Simulation summary

Formula	Symmetry	Theory	Long-wavelength index of refraction	ε∞	Optical constant n at 589 nm	Double refraction at long wavelengths	589 nm birefringence	Direct absorption onset at α = 1 μm⁻¹ [eV]
trigonal KIrIO₆	P312, no. 149	r2SCAN shifted to the HSE06 gap	2.18	4.75	1.99	0.517	0.424	1.66